First-principles data

gas-phase reaction AsFCl2 → AsCl2 + F | r2SCAN-D4//PBE0-D3(BJ) | bond dissociation enthalpy at 298 K 439.1 kJ/mol
the gas-phase reaction AlHI2 → AlHI + I | ωB97M(2)//PBE0-D3(BJ) (remark: not checked against measurements) | bond dissociation enthalpy at 298 K 340.0 kJ/mol
gas-phase reaction SnH2F2 → SnH2F + F | ωB97M(2)//PBE0-D3(BJ) | bond dissociation enthalpy at 298 K 495.0 kJ/mol
gas-phase reaction CH2F2 → CH2F + F | CCSD(T)//PBE0-D3(BJ) | bond dissociation enthalpy at 298 K 494.5 kJ/mol
gas-phase reaction As(OSiMe3)3 → As(OSiMe3)2 + OSiMe3 | PBE0-D3(BJ) (remark: not checked against measurements) | bond dissociation enthalpy at 298 K 385.9 kJ/mol | reaction entropy ΔS$_r$ (298 K, 1 bar) 212 J/(mol K)
gas-phase reaction As(SiMe3)3 → As(SiMe3)2 + SiMe3 | ωB97M(2)//PBE0-D3(BJ) | bond dissociation enthalpy at 298 K 312.4 kJ/mol
gas-phase reaction Ru(CO)4(thf) → Ru(CO)3(thf) + CO, thf: tetrahydrofuran | PBE0-D3(BJ) (remark: this method missed its lab check) | bond dissociation enthalpy at 298 K 116.5 kJ/mol | reaction entropy ΔS$_r$ (298 K, 1 bar) 153 J/(mol K)
gas-phase reaction RhCl(PF3)2 → RhCl(PF3) + PF3 | r2SCAN-D4//PBE0-D3(BJ) (remark: not checked against measurements; spin-orbit coupling is treated only roughly; a ground state's spin is unsure) | bond dissociation enthalpy at 298 K 225.5 kJ/mol
gas-phase reaction CH2I2 → CH2I + I | PBE0-D3(BJ) | bond dissociation enthalpy at 298 K 206.2 kJ/mol | reaction entropy ΔS$_r$ (298 K, 1 bar) 137 J/(mol K)
gas-phase reaction CHI3 → CI3 + H | CCSD(T)//PBE0-D3(BJ) | bond dissociation enthalpy at 298 K 383.0 kJ/mol
gas-phase reaction Rh(hfac)(CO)2 → Rh(hfac)(CO) + CO, hfac: hexafluoroacetylacetonato | CCSD(T)//PBE0-D3(BJ) (remark: not checked against measurements) | bond dissociation enthalpy at 298 K 220.6 kJ/mol
gas-phase reaction GeMe3(OH) → GeMe3 + OH | r2SCAN-D4//PBE0-D3(BJ) (remark: not checked against measurements) | bond dissociation enthalpy at 298 K 429.7 kJ/mol